First-principles data

compound & symmetry & system & method & remark & result \\
\hline
monoclinic hafnium oxide & - & defect pair of a missing O atom and Hf-site In (v$_\text{O}$–In$_\text{Hf}$), oxygen site having 3 hafnium neighbours, mean distance 2.08 Å, excess of spin-up over spin-down worth 0 μB at charge -1 and 1 μB at charge -2 & DD-r2SCAN & the host also self-traps holes; such values missed their lab check & emission width at 0 K (hole capture at charge -2) 0.50 eV \\
monoclinic ZrO2 & P21/c & S on O's site, on the O site with 3 Zr neighbours at a mean 2.09 Å, net spin 0 μB at charge +6 and 1 μB at charge +5, in a metastable form at charge +5 & HISS & it has rearranged away from the named sites; one charge is never the lowest (negative U); an unsure charge correction; the host also self-traps holes; such values missed their lab check & emission width at 0 K (hole capture at charge +5) 0.57 eV \\
α-quartz silica & P3$_2$21 & K in an interstitial position (K$_\text{i}$), spin state with total moment 1 μB for defect charge 0 and 0 μB for defect charge -1, metastable form of the defect at charge 0 & HSE06 & one charge is never the lowest (negative U); such values missed their lab check & emission width at 0 K (hole capture at charge -1) 0.67 eV \\
diamond cubic Si & Fd-3m & interstitial Al, net spin 1 μB at charge +2 and 0 μB at charge +1 & HSE06 & such values missed their lab check & emission width at 0 K (electron capture at charge +2) 0.04 eV; emission width at 0 K (hole capture at charge +1) 0.04 eV \\
beta-silicon nitride & P6$_3$/m & defect pair of a missing N atom and a Si-on-N antisite (v$_\text{N}$–Si$_\text{N}$), 3-fold Si-coordinated N site (mean distance 1.73 Å) and 3-fold Si-coordinated N site (mean distance 1.74 Å), total magnetic moment 0 μB for q = 0 and 1 μB for q = -1, metastable configuration for q = -1 & HSE06 & one charge is never the lowest (negative U); such values missed their lab check & emission width at 0 K (electron capture at charge 0) 0.51 eV; emission width at 0 K (hole capture at charge -1) 0.52 eV \\
IGZO & P2/m & O-site N (N$_\text{O}$), ordered cation arrangement, O site bonded to 2 Ga and 2 Zn at 2.03 Å on average, net magnetization 1 μB (q = 0), 0 μB (q = -1) & r²SCAN & such values missed their lab check & emission width at 0 K (hole capture at charge -1) 0.38 eV \\
gallium nitride & - & defect pair of H in an interstitial position and a missing Ga atom (H$_\text{i}$–v$_\text{Ga}$), spin-polarized, total moment 1 μB at charge state +1 and 2 μB at charge state 0 & HISS & the spin is unsure; may be a broken-symmetry spin state; such values missed their lab check & emission width at 0 K (electron capture at charge +1) 0.40 eV \\
4H-silicon carbide & P6$_3$mc & C-site F (F$_\text{C}$), at the k site of the C sublattice, magnetization 1 μB (charge state 0) and 0 μB (charge state -1), metastable geometry in charge state -1 & HISS & such values missed their lab check & emission width at 0 K (hole capture at charge -1) 0.50 eV \\
aluminum nitride & - & missing N atom (v$_\text{N}$), spin-polarized, total moment 0 μB at charge state +1 and 1 μB at charge state 0 & HSE06 & such values missed their lab check & emission width at 0 K (hole capture at charge 0) 0.56 eV \\
zinc-blende SiGe & F-43m & interstitial C, an ordered alloy, net spin 1 μB at charge +1 and 0 μB at charge 0 & r²SCAN & such values missed their lab check & emission width at 0 K (electron capture at charge +1) 0.12 eV \\